First-principles data

| Crystal | Space group | Method | Result | experiment |
|---|---|---|---|---|
| Mn₃RhAs₄ | P2/m | r²SCAN | shear modulus 44 GPa; Young's modulus 113 GPa | - |
| Sr3As14 | P21/c | r²SCAN | shear modulus 12 GPa; Young's modulus 30 GPa | - |
| K₂NaAlF₆ | Fm-3m | r²SCAN | shear modulus 34 GPa; Young's modulus 84 GPa | - |
| MnP-type PdSn | - | r²SCAN | shear modulus 40 GPa | - |
| Li6FeH8 | Fm-3m | r²SCAN | shear modulus 37 GPa; Young's modulus 86 GPa | - |
| SrAsF₅ | Pbcm | r²SCAN | shear modulus 21 GPa; Young's modulus 54 GPa | - |
| RbAgTe | P6₃/mmc | r²SCAN+rVV10 | shear modulus 17 GPa; Young's modulus 42 GPa | - |
| antiperovskite Yb3SnO | Pm-3m | r²SCAN+rVV10 | shear modulus 55 GPa; Young's modulus 132 GPa | - |
| perovskite GdScO₃ | - | r²SCAN | shear modulus 89 GPa; Young's modulus 228 GPa | - |
| Cr₉CoB₆ | I4/m | r²SCAN | shear modulus 192.3 GPa; Young's modulus 439 GPa | - |
| Tl₄Ni₇(PO₄)₆ | Cm | r²SCAN+U | shear modulus 48 GPa; Young's modulus 125 GPa | - |
| TaRu₅Si₄ | P4/mmm | r²SCAN | shear modulus 99 GPa; Young's modulus 266 GPa | - |
| L10 CoPt | - | r²SCAN | shear modulus 98 GPa; Young's modulus 258 GPa | CoPt (phase not stated): Young's modulus 196.13 GPa (tempered after quenching, partly ordered) |
| YTiB4 | P6/mmm | r²SCAN | shear modulus 213 GPa; Young's modulus 475 GPa | - |
| CsS₃Br₂ | P-1 | r²SCAN+rVV10 | shear modulus 5 GPa; Young's modulus 12 GPa | - |
| alpha-Sr₂VO₄ | I4/mmm | r²SCAN | shear modulus 78 GPa; Young's modulus 200 GPa | - |